At the r2SCAN level, CoAl3O6 [R3] shows a G of 164 GPa and an E of 405 GPa.
According to r2SCAN, dolomite CaMgC₂O₆ [R3̄] has a G of 48 GPa and an E of 123 GPa. Experiment gives it a shear modulus of 45.7 GPa (dolomite, 298 K, Voigt-Reuss-Hill average) and a Young's modulus of 116.6 GPa (dolomite).
According to r2SCAN, Fe3Al2Ge [P63/mmc] has a G of 75 GPa and an E of 192 GPa.
At the r2SCAN level, ReCN [P-3m1] shows a G of 235 GPa and an E of 585 GPa.
According to r2SCAN, MgZrB₂O₆ [C2/c] has a G of 95 GPa and an E of 242 GPa.
At the r2SCAN+rVV10 level, Pb₂Sr₆NF [P4/mmm] shows a G of 34 GPa and an E of 80 GPa.
At the r2SCAN level, Ru₂Co₄MnB₅ [P3̄m1] shows a G of 82 GPa and an E of 219 GPa.
At the r2SCAN+rVV10 level, Nb₈Ga₂NiTe₈ [I222] shows a G of 25 GPa and an E of 62 GPa.
At the r2SCAN level, V₁₂Nb₄SiB₉ [P4/mcc] shows a G of 183 GPa and an E of 440 GPa.
According to r2SCAN, MnCo3GaAl [P3m1] has a G of 110 GPa and an E of 270 GPa.
According to r2SCAN+rVV10, zinc-blende MgTe has a G of 13 GPa and an E of 36 GPa.
At the r2SCAN+rVV10 level, Re3HSe4 [P-1] shows a G of 21 GPa and an E of 53 GPa.